Computed values

Compound & Symmetry & Functional & Remark & Result & measured \\
\hline
MoO3 (molybdenum trioxide) & Pc, no. 7 & HSE06 & - & electronic permittivity 5.05; refractive index 2.25; birefringence 0.532; reflectance below the gap 0.147; electronic polarisability 6.89 Å³ per formula unit & MoO3 (Pnma): electronic permittivity = 5.31, refractive index = 2.3 \\
NaGaBr4 (sodium tetrabromogallate) & Pnma, no. 62 & r²SCAN and r²SCAN+rVV10 & - & electronic permittivity 2.99; ionic permittivity 3.71; refractive index 1.73; birefringence 0.019; reflectance below the gap 0.071; electronic polarisability 17.6 Å³ per formula unit & - \\
CH2HgN5 & P21/c, no. 14 & r²SCAN and r²SCAN+rVV10 & - & electronic permittivity 3.48; ionic permittivity 2.85; refractive index 1.86; birefringence 0.415; reflectance below the gap 0.091; electronic polarisability 11.4 Å³ per formula unit & - \\
Sr(IO3)2·H2O & C2/c & r²SCAN & has imaginary modes & electronic permittivity 3.30; ionic permittivity 7.51; refractive index 1.82; birefringence 0.113; reflectance below the gap 0.084; electronic polarisability 17.3 Å³ per formula unit & - \\
F1 Se1 & P1, no. 1 & r²SCAN and r²SCAN+rVV10 & - & electronic permittivity 4.55; ionic permittivity 1.34; refractive index 2.13; birefringence 0.745; reflectance below the gap 0.131; electronic polarisability 5.25 Å³ per formula unit & - \\
B2 Cu2 S1 Se3 & C2, no. 5 & HSE06 & - & electronic permittivity 7.62; refractive index 2.76; birefringence 0.060; reflectance below the gap 0.219; electronic polarisability 21.2 Å³ per formula unit & - \\
As2 B1 Rb3 & C2/c, no. 15 & r²SCAN and r²SCAN+rVV10 & - & electronic permittivity 4.25; ionic permittivity 3.58; refractive index 2.06; birefringence 0.472; reflectance below the gap 0.120; electronic polarisability 25.2 Å³ per formula unit & - \\
Ba3 Co3 O14 P2 Te1 & P321, no. 150 & HSE06 & - & electronic permittivity 3.14; refractive index 1.77; birefringence 0.042; reflectance below the gap 0.077; electronic polarisability 33.0 Å³ per formula unit & - \\
Mg4 O9 W2 & C2/c, no. 15 & HSE06 & - & electronic permittivity 3.91; refractive index 1.98; birefringence 0.085; reflectance below the gap 0.108; electronic polarisability 18.9 Å³ per formula unit & - \\
MnSb3(PO4)6 & P1 & HSE06 & - & electronic permittivity 2.79; refractive index 1.67; birefringence 0.037; reflectance below the gap 0.063; electronic polarisability 39.5 Å³ per formula unit & - \\
Ba2 La1 O8 Ta1 Zn2 & P4/mmm, no. 123 & r²SCAN & - & electronic permittivity 4.64; ionic permittivity 92.7; refractive index 2.15; birefringence 0.007; reflectance below the gap 0.134; electronic polarisability 25.2 Å³ per formula unit & - \\
Nb2 O12 Y5 & C2/m, no. 12 & HSE06 & - & electronic permittivity 4.74; refractive index 2.18; birefringence 0.571; reflectance below the gap 0.137; electronic polarisability 33.8 Å³ per formula unit & - \\
Hg3 Mg1 S4 & P-43m, no. 215 & r²SCAN and r²SCAN+rVV10 & - & electronic permittivity 7.18; ionic permittivity 9.52; refractive index 2.68; birefringence 0.000; reflectance below the gap 0.208; electronic polarisability 31.9 Å³ per formula unit & - \\
BaCaMn2O5 & P4/mmm & HSE06 & - & electronic permittivity 4.95; refractive index 2.22; birefringence 0.179; reflectance below the gap 0.144; electronic polarisability 15.2 Å³ per formula unit & - \\
C22H12MnO8 & P-1, no. 2 & HSE06 & - & electronic permittivity 3.27; refractive index 1.81; birefringence 0.531; reflectance below the gap 0.083; electronic polarisability 42.3 Å³ per formula unit & - \\
Ba2CaWO6 (barium calcium tungstate) & I4/m, no. 87 & r²SCAN & - & electronic permittivity 4.18; ionic permittivity 21.8; refractive index 2.04; birefringence 0.009; reflectance below the gap 0.118; electronic polarisability 18.2 Å³ per formula unit & - \\